Computed values

Formula, Symmetry, Case, Functional, Remark, Calculated photodiode Eg [eV]
Cu2BaO2, "I41/amd, #141", -, "HSE06, with r2SCAN's spin-orbit correction", -, 2.57
Na2GeS3, "P-1, #2", -, "HSE06, with r2SCAN's spin-orbit correction", -, 3.39
beta-VNaO3, "Pnma, #62", -, "HSE06, without spin-orbit coupling", -, 4.65
ScTeBr, "Pmmn, #59", "wavelength: 193, thickness: 2000, diameter: 50, bias: 3, gap: HSE06, bands: hse06", "HSE06, with r2SCAN's spin-orbit correction", -, 1.27
Sn3SrS4, "Pm, #6", -, "HSE06, with r2SCAN's spin-orbit correction", -, 1.03
orthorhombic LaScO3, Pnma, -, "HSE06, with r2SCAN's spin-orbit correction", -, 5.86
Bi2SeS2, "R-3m, #166", -, "HSE06, with r2SCAN's spin-orbit correction", -, 0.66
benitoite-type BaSi4O9, -, -, "HSE06, with r2SCAN's spin-orbit correction", -, 6.19
zincospiroffite (Zn2Te3O8), -, -, "HSE06, with r2SCAN's spin-orbit correction", -, 4.80
Hf7CeO16, "P1, #1", "wavelength: 248, thickness: 2000, diameter: 80, bias: 5, gap: HSE06, bands: semilocal, electron mobility: 1", "HSE06, with r2SCAN's spin-orbit correction", with an input set by hand, 3.74
Ag3KTeSe, "P-1, #2", "wavelength: 780, thickness: 2000, diameter: 20, bias: 3, gap: HSE06, bands: semilocal", "HSE06, with r2SCAN's spin-orbit correction", -, 0.75
delta-SrSiO3, -, -, "HSE06, with r2SCAN's spin-orbit correction", -, 6.39
defect chalcopyrite In2HgTe4, "I-4, #82", -, "HSE06, with r2SCAN's spin-orbit correction", -, 1.04
Ga2CuAsS2, "I-4m2, #119", "wavelength: 355, thickness: 2000, diameter: 50, bias: 3, gap: HSE06, bands: hse06", "HSE06, with r2SCAN's spin-orbit correction", -, 1.20
SnHgNa2Se4, "I-4, #82", "wavelength: 470, thickness: 500, diameter: 20, bias: 1.2, gap: HSE06, bands: semilocal, electron mobility: 150", "HSE06, with r2SCAN's spin-orbit correction", with an input set by hand, 1.88
orthorhombic GaLaO3, "Pnma, #62", -, "HSE06, with r2SCAN's spin-orbit correction", -, 5.42